{"compound": "β-Si3N4(0001) with 6.0 F and 6.0 NH per nm²", "system": "band of the Si-F stretch of F bonded to Si (mixed with the motion of the slab's own bonds; 9 modes per cell), 1.5 nm² cell", "method": "DFT-PBEsol", "remark": "not checked against measurements", "infrared intensity I⊥ (per cell, field perpendicular to the surface plane) [km/mol]": 260}
{"compound": "hexafluorobutadiene adsorbed on Si(100)-(2×1), with one NH2 and one H on each dimer, and every NH2 on the same side of the row", "system": "molecularly adsorbed at 0.85 per nm²", "method": "HSE06-D3//r²SCAN+rVV10", "remark": "not checked against measurements; at best metastable, as a reacted form is lower in r2SCAN+rVV10", "E_slab+ads − E_slab − E_ads,free [eV]": -0.39}
{"compound": "a-In2O3", "system": "In atom (bonded to 6 O; 3.48 Å from the defect) at an O vacancy holding one H (charge +1; as H on metal; the missing O was bonded to 3 In; nearest metals In at 2.1 Å, In at 2.3 Å, In at 3.1 Å, In at 3.7 Å and In at 3.9 Å)", "method": "DFT (r2SCAN)", "remark": "such values missed their lab check, which had only other elements; a learned potential made the glass; includes a lasting rearrangement of the glass", "¹¹⁵In quadrupole coupling C_Q (eQV_zz/h) [MHz]": -149, "electric-field-gradient (EFG) asymmetry η": 0.77}
{"compound": "amorphous InGaZnO4 generated with a cooling rate of 270 K/ps", "system": "O atom (bonded to 3 In and 1 Zn; 3.63 Å from the defect) at an O vacancy holding two H (charge +2; as one H on metal and a hydroxyl; the missing O was bonded to 1 In, 1 Ga and 2 Zn; nearest metals Ga at 1.8 Å, Zn at 2.1 Å, In at 2.3 Å, Zn at 2.5 Å and Zn at 3.3 Å)", "method": "LAK on r²SCAN geometries", "remark": "such values missed their lab check; a learned potential made the glass", "NQCC C_Q for ¹⁷O [MHz]": 1.89}
{"compound": "single S atom on free-standing nanoporous graphene (one hexagon of six C atoms removed, 6 pore-edge atoms substituted by O)", "method": "transition-state theory on RPBE-D3(0) on r²SCAN+rVV10 geometries", "remark": "not checked against measurements; assumes that the spin changes freely; rough, by a factor of ten or more; no tunnelling", "common logarithm of the rate per second of passage over the barrier through the sheet, from where it lands, at 25 °C": -19.5, "common logarithm of the rate per second of passage over the barrier through the sheet, from where it lands, at 400 °C": -1.2}
{"compound": "clean AlN(10-10) surface", "system": "surface Al atom (bonded to 4 N, and to Mg of the adsorbate; 0.9 Å below the adsorbate-free surface's top heavy atom) beside intact adsorbed MgCp2, surface coverage 1.08 nm⁻²", "method": "PBEsol ΔSCF on r²SCAN+rVV10 geometries", "remark": "its lab check passed, but had no case like this; partly dissociated, with a bond stretched by over 18%", "binding energy offset of the aluminum 2p3/2 photoemission peak from the substrate's own peak [eV]": -0.09}
{"compound": "amorphous multicomponent oxide with In, Ga and Zn cations in a mole ratio of 3:1:2", "system": "In atom (bonded to 5 O; 3.66 Å from the defect) at an O vacancy holding one H (charge -1; as H on metal; the missing O was bonded to 2 In and 1 Ga; nearest metals In at 2.0 Å, In at 2.3 Å, Ga at 2.4 Å, Ga at 3.0 Å and Zn at 3.5 Å)", "method": "DFT (r2SCAN)", "remark": "such values missed their lab check, which had only other elements; a learned potential made the glass; metals trap two of the electrons, and in HSE06 such forms are almost never as stable as charge +1", "¹¹⁵In quadrupole coupling C_Q (eQV_zz/h) [MHz]": -344, "electric-field-gradient (EFG) asymmetry η": 0.49}
{"compound": "EtSH adsorbed on amorphous Al2O3 with 7.2 F per nm²", "system": "coverage 0.90 per nm², intact", "method": "r²SCAN+rVV10", "remark": "one small patch, and a learned potential made the glass; the surface is metastable, as it has a lower form; a bond of the surface opens", "net charge of the adsorbed species by Bader partitioning [e]": 0.07, "VL shift upon adsorption [eV]": -0.83}
{"compound": "substitutional P at a site 3.8 Å below the Ir(100) surface", "method": "r²SCAN+rVV10 on rescaled rev-vdW-DF2 geometries", "remark": "the same calculation in rev-vdW-DF2 missed its lab check on pure metals; the real surface reconstructs, unlike this one", "substitutional incorporation energy (P source: gaseous PH3 minus 3/2 H2, Ir sink: crystalline Ir) [eV]": 1.36}
{"compound": "interstitial O2 in amorphous In-Zn-O (In:Zn = 1:2)", "system": "site beside a cavity, triplet O2 when q = 0, no metal–O bond at either end", "method": "hybrid DFT (HSE06)", "remark": "a learned potential made the glass; not checked against measurements, and a related check on crystals missed; one site in one model", "effective correlation energy U_eff [eV]": -0.18}
{"compound": "α-SnO", "space_group": "P4/nmm", "system": "Sb on Sn's site, in the growth that favours it most, with chemical potentials relative to the elements of -0.02 eV for Sb and 0 eV for Sn", "method": "r²SCAN+rVV10 with HSE06 band edges + a hydrogenic model with r²SCAN's band mass", "remark": "an unsure finite-size correction; not checked against measurements", "defect formation energy at the valence band maximum (q = 0) [eV]": 1.06}
{"compound": "wurtzite GaN with Mg on 16.7% of the cation sites and Ti on 16.7% of the cation sites", "system": "stress-free, one quasi-random Ga32Mg8Ti8N48 cell, uniform polarization reversal through the layered hexagonal structure", "method": "DFT (LDA)", "remark": "not checked against measurements", "ferroelectric switching barrier [meV per formula unit]": 233.1, "relative energy of the reversed state (initial state = 0, dopants not redistributed) [meV per formula unit]": 0.6, "half the switched polarization along c [μC/cm2]": 129.4}
{"compound": "loss of H⁺ from gas-phase SiHCl3⁺ leaving neutral SiCl3", "method": "ωB97M-V//ωB97X-D3(BJ)", "remark": "not checked against measurements", "E_diss at 0 K [eV]": 6.07}
{"compound": "CaSi", "space_group": "Cmcm", "system": "Ca vacancy", "method": "PBEsol + transition-state theory with r²SCAN vibrations", "remark": "the same calculation in r2SCAN missed its lab check on diffusion in compounds", "log10(D_defect,a / cm² s⁻¹) at 300 °C": -12.5}
{"compound": "clean TaC(100) surface", "method": "RPBE on r²SCAN+rVV10 geometries", "E_vac − EF [eV]": 3.41}
{"compound": "H elimination from adsorbed cyclo[C(CCH3)CHCHCHCH] to adsorbed cyclo[C(CCH3)CCHCHCH] plus adsorbed H on the Si-terminated CoSi2(111) surface", "method": "rev-vdW-DF2", "remark": "this method missed its lab check", "barrier height from the adsorbed reactant to the transition state [eV]": 0.50}